Relaxed structures from a DFT study of the aqueous half-reaction [GeF2(OH)3]⁻ + 2 H⁺ + 2 e⁻ ⇌ [GeF2(OH)]⁻ + 2 H2O

They can include metastable forms and fragments. Learned potentials proposed many of the starting structures.

A dissolved species (2 F, 1 Ge, 1 H and 1 O atoms, charge -1, singlet), relaxed in B3LYP-D4 in a continuum of water:
5
pbc="F F F"
Ge 0.006 -0.267 -0.823
F -1.542 -1.084 -0.135
F -0.849 1.418 -0.835
O 0.707 -0.035 0.915
H 1.677 -0.032 0.878

A dissolved species (2 F, 1 Ge, 1 H and 1 O atoms, charge -1, singlet), relaxed in B3LYP-D4 in a continuum of water:
5
pbc="F F F"
Ge -0.054 -0.85 -0.124
F 1.708 -0.438 -0.648
F -0.732 -0.099 -1.716
O -0.227 0.773 0.826
H -0.694 0.613 1.661

A dissolved species with 12 outer waters (2 F, 1 Ge, 25 H and 13 O atoms, charge -1, singlet), relaxed in B3LYP-D4 in a continuum of water:
41
pbc="F F F"
Ge -0.364 -1.999 -2.538
F -2.151 -2.324 -1.98
F -0.978 -0.578 -3.639
O 0.013 -0.853 -1.085
H 0.895 -1.098 -0.697
O -0.905 -3.064 2.413
H -1.131 -2.954 3.349
H -1.196 -2.221 1.974
O -1.931 1.862 -2.958
H -1.694 0.966 -3.286
H -1.224 2.031 -2.292
O 3.445 0.783 1.193
H 3.134 0.907 2.103
H 3.075 1.551 0.679
O 2.427 -1.529 0.01
H 2.222 -2.171 0.731
H 2.785 -0.732 0.464
O -3.864 1.63 -1.073
H -3.231 1.731 -1.835
H -4.654 2.139 -1.309
O -2.014 1.98 1.027
H -2.748 1.973 0.374
H -1.865 1.024 1.209
O 1.771 -3.38 1.959
H 0.81 -3.262 2.173
H 2.235 -3.204 2.791
O 6.185 0.479 0.939
H 5.218 0.634 1.05
H 6.592 1.34 1.116
O 2.436 2.771 -0.326
H 2.337 3.618 0.134
H 1.508 2.481 -0.541
O -0.038 1.862 -0.93
H -0.676 2.006 -0.19
H 0.012 0.872 -1.013
O -1.618 -0.797 1.101
H -1.012 -0.823 0.314
H -2.511 -0.939 0.701
O -3.936 -1.07 -0.385
H -3.989 -0.132 -0.677
H -3.369 -1.513 -1.053
